DFT results

HSE06 on r²SCAN geometries predicts that an O atom (bonded to 1 In and 3 Zn; 3.59 Å from the defect) at interstitial H (charge -1; as a hydroxyl; nearest metals Zn at 2.4 Å, Zn at 2.4 Å, In at 2.5 Å, In at 2.6 Å and Zn at 3.4 Å) in In-Zn-O in the amorphous phase (In:Zn at. ratio 1:3) (remark: such values missed their lab check; a learned potential made the glass; it may ionize in a larger cell; metals trap two of the electrons, and in HSE06 such forms are almost never as stable as charge +1) has a ¹⁷O quadrupolar coupling constant C_Q of -3.05 MHz.
r2SCAN predicts that an O atom (bonded to 2 Ga and 1 Zn; 3.34 Å from the defect) at an O vacancy (charge 0; the missing O was bonded to 1 In and 2 Zn; nearest metals In at 1.7 Å, Zn at 1.7 Å, Zn at 2.9 Å, Ga at 3.1 Å and Ga at 3.3 Å) in reduced-density amorphous InGaZnO4 (ρ = 5.24 g cm⁻³) (remark: such values missed their lab check; a learned potential made the glass) has a ¹⁷O quadrupolar coupling constant C_Q of -4.15 MHz and an asymmetry parameter of the nuclear quadrupole interaction of 0.58.
HSE06 on r²SCAN geometries predicts that an O atom (bonded to 3 In at 2.09 to 2.17 Å) in In2O3 in the amorphous phase (defect-free, quenched sample 3) (remark: such values missed their lab check; a learned potential made the glass) has a ¹⁷O quadrupolar coupling constant C_Q of 5.25 MHz.
r²SCAN with semicore states gives an O atom (bonded to 1 Ga and 3 Zn at 1.83 to 2.13 Å) in Ga-Zn-O in the amorphous phase (Ga:Zn at. ratio 1:2) (defect-free, quenched sample 2) (remark: such values missed their lab check; a learned potential made the glass) a ¹⁷O quadrupolar coupling constant C_Q of 3.74 MHz.
r²SCAN with semicore states gives an O atom (bonded to 3 In and 1 Zn at 2.06 to 2.29 Å) in amorphous In-Ga-Zn oxide (In:Ga:Zn = 2:1:1) (defect-free, quenched sample 5) (remark: such values missed their lab check; a learned potential made the glass; the sign means little, as η is near 1) a ¹⁷O quadrupolar coupling constant C_Q of 3.02 MHz.
r2SCAN predicts that an O atom (bonded to 1 Ga and 2 Zn at 1.83 to 1.94 Å) in amorphous 1:4:1 indium-gallium-zinc oxide (defect-free, quenched sample 1) (remark: such values missed their lab check; a learned potential made the glass) has a ¹⁷O quadrupolar coupling constant C_Q of 5.53 MHz and an asymmetry parameter of the nuclear quadrupole interaction of 0.48.
r2SCAN predicts that an O atom (bonded to 2 In, 1 Ga and 1 Zn; 3.06 Å from the defect) at an O vacancy holding one H (charge +1; as H on metal; the missing O was bonded to 3 In; nearest metals In at 2.1 Å, In at 2.3 Å, In at 2.6 Å, In at 2.9 Å and In at 3.3 Å) in amorphous 5:1:6 indium-gallium-zinc oxide (remark: such values missed their lab check; a learned potential made the glass) has a ¹⁷O quadrupolar coupling constant C_Q of -1.25 MHz and an asymmetry parameter of the nuclear quadrupole interaction of 0.63.
HSE06 on r²SCAN geometries gives an O atom (bonded to 3 In and 1 Ga at 1.88 to 2.61 Å) in amorphous In-Ga-Zn oxide (In:Ga:Zn = 2:2:1) (defect-free, quenched sample 1) (remark: such values missed their lab check; a learned potential made the glass) a ¹⁷O quadrupolar coupling constant C_Q of -3.81 MHz.
r2SCAN gives an O atom (bonded to 2 In and 1 Ga; 3.88 Å from the defect) at an O vacancy (charge 0; the missing O was bonded to 1 In, 1 Ga and 2 Zn; nearest metals Ga at 1.6 Å, In at 1.7 Å, Zn at 2.4 Å, Zn at 2.5 Å and Zn at 3.5 Å) in amorphous 4:1:1 indium-gallium-zinc oxide (remark: such values missed their lab check; a learned potential made the glass) a ¹⁷O quadrupolar coupling constant C_Q of 4.95 MHz and an asymmetry parameter of the nuclear quadrupole interaction of 0.09.
r²SCAN with semicore states gives an O atom (bonded to 3 Ga at 1.84 to 2.01 Å) in amorphous Ga2O3 (defect-free, quenched sample 2) (remark: such values missed their lab check; a learned potential made the glass; the sign means little, as η is near 1) a ¹⁷O quadrupolar coupling constant C_Q of 4.82 MHz.
r2SCAN gives an O atom (bonded to 4 In at 2.18 to 2.50 Å) in In-Zn-O in the amorphous phase (In:Zn at. ratio 5:1) (defect-free, quenched sample 2) (remark: such values missed their lab check; a learned potential made the glass) a ¹⁷O quadrupolar coupling constant C_Q of 4.40 MHz and an asymmetry parameter of the nuclear quadrupole interaction of 0.62.
HSE06 on r²SCAN geometries predicts that an O atom (bonded to 2 In and 1 Ga; 3.29 Å from the defect) at an O vacancy (charge +2; the missing O was bonded to 1 In, 1 Ga and 2 Zn; nearest metals Zn at 2.6 Å, Zn at 2.9 Å, Ga at 3.1 Å, In at 3.1 Å and In at 3.4 Å) in amorphous In-Ga-Zn oxide (In:Ga:Zn = 3:1:2) (remark: such values missed their lab check; a learned potential made the glass; includes a lasting rearrangement of the glass) has a ¹⁷O quadrupolar coupling constant C_Q of 5.13 MHz.
r2SCAN predicts that an O atom (bonded to 3 In; 3.20 Å from the defect) at interstitial H (charge +1; as a hydroxyl; nearest metals Zn at 2.4 Å, In at 2.5 Å, Ga at 2.5 Å, Ga at 2.5 Å and Zn at 2.6 Å) in amorphous 2:1:2 indium-gallium-zinc oxide (remark: such values missed their lab check; a learned potential made the glass) has a ¹⁷O quadrupolar coupling constant C_Q of -3.93 MHz and an asymmetry parameter of the nuclear quadrupole interaction of 0.87.
HSE06 on r²SCAN geometries predicts that an O atom (bonded to 4 In at 2.16 to 2.24 Å) in amorphous 5:1:3 indium-gallium-zinc oxide (defect-free, quenched sample 3) (remark: such values missed their lab check; a learned potential made the glass) has a ¹⁷O quadrupolar coupling constant C_Q of 2.43 MHz.
LAK on r²SCAN geometries predicts that an O atom (bonded to 1 Ga and 2 Zn; 2.83 Å from the defect) at interstitial H (charge -1; as H on metal; nearest metals Zn at 1.7 Å, Zn at 1.8 Å, Zn at 2.6 Å, Zn at 3.3 Å and Zn at 3.3 Å) in Ga-Zn-O in the amorphous phase (Ga:Zn at. ratio 1:5) (remark: such values missed their lab check; a learned potential made the glass; usually not the lowest form at this charge) has a ¹⁷O quadrupolar coupling constant C_Q of -4.30 MHz.
LAK on r²SCAN geometries predicts that an O atom (bonded to 1 In, 2 Ga and 1 Zn at 1.85 to 2.44 Å) in amorphous In-Ga-Zn oxide (In:Ga:Zn = 1:2:1) (defect-free, quenched sample 2) (remark: such values missed their lab check; a learned potential made the glass) has a ¹⁷O quadrupolar coupling constant C_Q of -3.08 MHz.
HSE06 on r²SCAN geometries gives an O atom (bonded to 3 Ga; 3.78 Å from the defect) at interstitial H (charge +1; as a hydroxyl; nearest metals Ga at 2.4 Å, Ga at 2.4 Å, Ga at 2.7 Å, Ga at 2.8 Å and Ga at 3.0 Å) in In-Ga-O in the amorphous phase (In:Ga at. ratio 1:2) (remark: such values missed their lab check; a learned potential made the glass; includes a lasting rearrangement of the glass) a ¹⁷O quadrupolar coupling constant C_Q of 5.78 MHz.
HSE06 on r²SCAN geometries predicts that an O atom (bonded to 2 In and 1 Ga at 1.83 to 2.15 Å) in amorphous In-Ga-Zn oxide (In:Ga:Zn = 3:1:1) (defect-free, quenched sample 4) (remark: such values missed their lab check; a learned potential made the glass) has a ¹⁷O quadrupolar coupling constant C_Q of 5.04 MHz.
HSE06 on r²SCAN geometries predicts that an O atom (bonded to 2 In, 1 Ga and 1 Zn at 1.85 to 2.44 Å) in amorphous 1:1:2 indium-gallium-zinc oxide (defect-free, quenched sample 1) (remark: such values missed their lab check; a learned potential made the glass) has a ¹⁷O quadrupolar coupling constant C_Q of -2.43 MHz.